## the first transition state in the aqueous cleavage of the Ge-O bond of GeH(GeH3)2-OH (a cluster model of germanium) by water, 3 further explicit waters, in pure water, associative path; at this point: Ge-O forms and 2 H transfers
ωB97M-V/SMD//B3LYP-D4 results
Ge-O WBO (bond to leaving group): 0.39
charge of the central Ge in Knizia's intrinsic atomic orbital scheme: 0.51 e
IAO-derived partial atomic charge on the O being displaced: -0.72 e
WBI(Ge–O, forming): 0.26

## the second intermediate in the aqueous cleavage of the Ge-O bond of Ge(OH)-OGeOH (a cluster model of GeO) by OH⁻, 3 further explicit waters, etchant at 1 mol/L, associative path; at this point: adduct
ωB97M-V/SMD//B3LYP-D4 results
Ge-O WBO (bond to leaving group): 0.45
charge of the central Ge in Knizia's intrinsic atomic orbital scheme: 0.81 e
IAO-derived partial atomic charge on the O being displaced: -0.78 e